DFT results

Compound & Symmetry & System & Functional & Remark & Result & lab value \\
\hline
AlSiS3 & P-31m, no. 162 & - & rev-vdW-DF2 & - & volume 19.5 Å³ per atom & - \\
MgAuO2 & Cmmm, no. 65 & - & PBEsol & - & elastic Debye temperature 367.6 K & - \\
PtPd8Zn2 & C2/m, no. 12 & (100) surface plane, film thickness 6.7 Å & r²SCAN & - & work function 4.60 eV & - \\
MgCd2Sn2Se5 & R3m & (11-20) surface, 4.1 Å film & HSE06 & - & ionization potential 5.98 eV & - \\
Co2NiAg & I4/mmm, no. 139 & - & r²SCAN & - & elastic constant C33 236.0 GPa; elastic constant C44 83.41 GPa; largest spin moment on one atom 2.039 μB & - \\
monoclinic Ag2CO3 & - & iridium-on-silver substitution (IrAg), 1 out of 12 & r²SCAN & - & substitution energy 2.71 eV & - \\
TlAt & Fm-3m, no. 225 & (001) surface plane, film thickness 3.5 Å & PBEsol+SOC & - & electron affinity 3.38 eV & - \\
Zr2TaSe6 & R-3 & sheet, 2 layers & rVV10 & - & work function 5.15 eV & - \\
HfCo4Ag & F-43m, no. 216 & copper-on-silver substitution (CuAg), 1 out of 4 & HSE06 & - & density of states within about 0.4 eV of the Fermi level 0.397 states/eV per atom; spin polarisation near the Fermi level -14.96 %; net spin moment of the cell 25.89 μB; largest spin moment on one atom 1.963 μB & - \\
LaYNi2O5 & Pm, no. 6 & - & r²SCAN & - & bulk modulus 153 GPa & - \\
CoCu2Al3 & P3m1, no. 156 & (11-20) surface plane, film thickness 6.8 Å & vdW-DF-cx & - & density of states within about 0.2 eV of the Fermi level 0.603 states/eV per atom; largest spin moment on one atom 1.151 μB & - \\
TiMoSe4 & Cm & sheet, 3 layers & r²SCAN+D3(BJ) & - & mean distance to the nearest neighbour 2.528 Å; height between the outermost atoms 15.99 Å; mean spacing of the layers 6.335 Å & - \\
ordered In0.75Ga0.25Te0.25Se0.5S0.25 & Pm, no. 6 & - & r²SCAN+D3(BJ) & - & mean distance from In to its 4 nearest neighbours 2.663 Å; mean distance from Ga to its 4 nearest neighbours 2.567 Å & - \\
HfZrMo & I4mm, no. 107 & (100) surface plane, film thickness 6.7 Å & r²SCAN & doubtful: the cells may differ in a second way, such as a distortion that only some of them made, so their differences needn't come from the stated change & work function 3.44 eV & - \\
MnCu3Al6 & P3m1, no. 156 & (11-20) surface plane, film thickness 8.2 Å & HSE12s & - & calculated band gap 0.00 eV & - \\
ordered Hf1.5Zr0.5BiP & P3m1, no. 156 & (11-20) surface plane, film thickness 9.5 Å & HSE06 & - & calculated band gap 0.00 eV & - \\
AgBiSBr2 & Cmcm & neutral Bi-on-Ag antisite, 30-atom cell & rVV10 & doubtful & net spin moment of the cell 0.437 μB; largest spin moment on one atom 0.124 μB & - \\
B1 NbC & - & lanthanum-on-niobium substitution (LaNb), 1 out of 27 & PET-OMAD-S (machine-learned potential) & - & substitution energy 3.78 eV & - \\
Y5RuIr4 & P4/mmm, no. 123 & (110) surface plane, film thickness 9.6 Å & HSE12s & doubtful: it includes the strain energy of another functional's geometry & surface energy 1.60 J/m² & - \\
BaH4O2I2 & C2/c, no. 15 & sulfur-on-iodine substitution (SI), 1 out of 8 & r²SCAN+rVV10 & doubtful: the result may have an error that comes from the set-up or the analysis & largest spin moment on one atom 0.556 μB & - \\
Mn2CoAl & F-43m, no. 216 & tungsten-on-cobalt substitution (WCo), 12.5% W substitution & PBEsol & doubtful & net spin moment of the cell 13.09 μB; largest spin moment on one atom 2.467 μB & - \\
LiNi2Si & Fm-3m & - & r²SCAN & - & lattice constant a 5.487 Å; density 6.130 g/cm³; mean distance to the nearest neighbour 2.376 Å; shortest distance between two atoms 2.376 Å & - \\
ZrPt2S2Te4 & P3m1, no. 156 & - & r²SCAN+rVV10 & - & density of states within about 0.4 eV of the Fermi level 0.385 states/eV per atom & - \\
Nb6CN2 & P-31m & (10-10) surface, 18.4 Å film & rev-vdW-DF2 & - & work function 3.90 eV & - \\
Li2O & Fm-3m, no. 225 & iridium-on-lithium substitution (IrLi), 1 out of 32 & PBE0 & doubtful: the run may have ended in a false, metastable or unconverged electronic or spin state & calculated widest gap near the Fermi level 1.605 eV; calculated gap between filled and empty levels 0.000 eV & undoped Li2O (Fm-3m): band gap = 8.0 eV (single crystal) \\
SrPtAl6 & P4/mmm, no. 123 & neutral platinum-on-aluminum antisite (PtAl) (5-fold site), 32-atom simulation cell & r²SCAN & - & density of states within about 0.4 eV of the Fermi level 0.305 states/eV per atom & - \\
Bi4Si3O12 & I-43d, no. 220 & rhenium-on-bismuth substitution (ReBi), 1 out of 8 & r²SCAN+SOC & - & net spin moment of the cell 1.953 μB; largest spin moment on one atom 1.729 μB; largest orbital moment on one atom, in size 0.144 μB & - \\
Zr2TaSiC4 & P3m1, no. 156 & - & BEEF-vdW & doubtful: it includes the strain energy of another functional's geometry & energy of formation -0.08 eV per atom & - \\
NbCu2Zn3 & P4/mmm & Li substituting for Zn (14-fold site), 1 in 12 & r²SCAN+SOC & - & density of states within about 0.4 eV of the Fermi level 0.341 states/eV per atom & - \\
Pd2PtB2 & C2, no. 5 & - & r²SCAN+rVV10 & - & calculated band gap 0.00 eV & - \\
Nb3Rh & Pm-3n & Cd substituting for Rh, 12.5% Cd & r²SCAN & - & lattice constant a 5.162 Å; mean distance from the doped site to its 12 nearest neighbours 2.934 Å; change in volume per atom 0.915 % & - \\
Nb2Mo & I4/mmm, no. 139 & - & LDA & - & calculated band gap 0.00 eV & - \\